1. ScHf3N5 (space group #63): r2SCAN+rVV10 computed smallest direct band-gap energy E_g,dir 0.54 eV
2. NiPd2Cu (space group #123): PBEsol ΔH_f 0.0 eV atom⁻¹